First-principles data

LaCu2 (P6/mmm), averaged over orientations, single crystal with fully diffuse surfaces | RPBE + a Boltzmann size-effect model (remark: not checked against measurements; its bulk resistivity comes from a calculation that missed its lab check) | square-wire resistivity at 295 K and 5 nm linewidth: 44.9 μΩ·cm | square-wire resistivity at 295 K and 10 nm linewidth: 32.1 μΩ·cm | square-wire resistivity at 295 K and 20 nm linewidth: 25.7 μΩ·cm | square-wire resistivity at 295 K and 50 nm linewidth: 22.2 μΩ·cm
(312) twin GB in NiSi (MnP prototype) | r2SCAN (remark: not checked against measurements; a lower structure may exist) | E_GB: 1.097 J m⁻² | areal excess volume: 0.09 Å
homogeneous gas reaction in which MoO2Br2 and SiH2Cl2 swap ligands to yield MoH(O)2Br and SiHBrCl2 | PW6B95-D3(BJ)//ωB97X-D3(BJ) (remark: not checked against measurements) | ΔH_rxn at 298 K: 49.7 kJ mol⁻¹
amorphous HfO2 film surface with an areal OH density of 6.7/nm², reaction O-[C4H12NSi]* + HfCp2Cl2 → O-Hf(C5H5)2Cl* + [C4H12NSi]Cl (HfCp2Cl2 = dichlorobis(cyclopentadienyl)hafnium) at a full inhibitor layer of bis(dimethylamino)dimethylsilane (bound by SiMe2(NMe2)2 + H* → SiC4H12N* + C2H7N; 1.7 per nm²), less one molecule per cell,, 1.19 nm² cell | HSE06-D3(BJ)//r2SCAN+rVV10 (remark: not checked against measurements; one patch of a glass that a learned potential made) | reaction energy with the products still adsorbed, referenced to the separated reactants: 0.78 eV | reaction energy between isolated reactants and isolated products: 0.74 eV